Calculated properties

With PBEsol, we obtain for Al4Mg2Sr3(010) surface (C2/m) (9.6 Å thick film) a ⟨d_NN⟩ of 2.937 Å, a film thickness (nucleus to nucleus) of 7.391 Å and a smallest interatomic separation of 2.627 Å.

With r2SCAN, we obtain for ZnAu4(10-11) surface (R-3m) (7.5 Å thick film) a ⟨d_NN⟩ of 2.661 Å, a film thickness (nucleus to nucleus) of 6.353 Å and a smallest interatomic separation of 2.557 Å.

With HSE06, we obtain for the (100) surface of stannite Ag2CdGeSe4 (I-42m) (11.7 Å film) a ⟨d_NN⟩ of 2.439 Å, a film thickness (nucleus to nucleus) of 12.08 Å and a smallest interatomic separation of 2.303 Å.

With HSE06, we obtain for Al2Ga3As4Sb(010) surface (Cm) (8.2 Å thick film) a ⟨d_NN⟩ of 2.460 Å, a film thickness (nucleus to nucleus) of 7.015 Å and a smallest interatomic separation of 2.421 Å.

Calculations on Al2Cu2Ag(101) surface (P4/mbm) (10.3 Å thick film) with r2SCAN yield a ⟨d_NN⟩ of 2.517 Å, a film thickness (nucleus to nucleus) of 9.725 Å and a smallest interatomic separation of 2.391 Å.

Calculations on GaNi2V(100) surface (I4/mmm) (3.9 Å thick film) with PBEsol yield a ⟨d_NN⟩ of 2.341 Å, a film thickness (nucleus to nucleus) of 2.270 Å and a smallest interatomic separation of 2.305 Å.

Calculations on the (100) surface of BaCuSF (P4/nmm) (8.1 Å film) with HSE06 yield a ⟨d_NN⟩ of 2.408 Å, a film thickness (nucleus to nucleus) of 6.658 Å and a smallest interatomic separation of 2.266 Å.

Calculations on ScCaSe2(110) surface (P4/mmm) (14.0 Å thick film) with r2SCAN yield a ⟨d_NN⟩ of 2.779 Å, a film thickness (nucleus to nucleus) of 11.68 Å and a smallest interatomic separation of 2.617 Å.

Calculations on the (100) surface of Mg4AgCu (I422) (9.7 Å film) with r2SCAN yield a ⟨d_NN⟩ of 2.700 Å, a film thickness (nucleus to nucleus) of 8.316 Å and a smallest interatomic separation of 2.664 Å.

Calculations on the (100) surface of CsCdInP2 (C2/m) (20.5 Å film) with HSE06 yield a ⟨d_NN⟩ of 2.776 Å, a film thickness (nucleus to nucleus) of 18.10 Å and a smallest interatomic separation of 2.534 Å.

Calculations on Al2Zn4Sc3(001) surface (C2/m) (7.3 Å thick film) with r2SCAN yield a ⟨d_NN⟩ of 2.621 Å, a film thickness (nucleus to nucleus) of 5.262 Å and a smallest interatomic separation of 2.498 Å.

Calculations on a two-dimensional structure of Bi3Te4 (R-3m) (2L) with r²SCAN+D3(BJ) yield a ⟨d_NN⟩ of 3.102 Å, a vertical height h between the lowest and highest atoms of 24.09 Å and an avg. interlayer spacing of 13.37 Å.